DFT results

amorphous Mg1O0.61N0.26 on 4H-SiC / r2SCAN (remark: a learned potential made the glass) / ρ (insulator) 2.77 g cm⁻³ / high-frequency dielectric constant of the insulator 3.71
GaN with an a-GeSiO$_{4}$ overlayer / r2SCAN (remark: a learned potential made the glass) / ρ (insulator) 3.00 g cm⁻³ / high-frequency dielectric constant of the insulator 2.36
GaN with an a-Si$_{0.6}$Al$_{0.4}$O$_{1.8}$ overlayer / r2SCAN (remark: a learned potential made the glass) / ρ (insulator) 2.33 g cm⁻³ / high-frequency dielectric constant of the insulator 2.23
GaN with an a-Nb$_{0.7}$Mg$_{0.3}$O$_{2.05}$ overlayer / r2SCAN (remark: a learned potential made the glass) / ρ (insulator) 3.75 g cm⁻³ / high-frequency dielectric constant of the insulator 3.60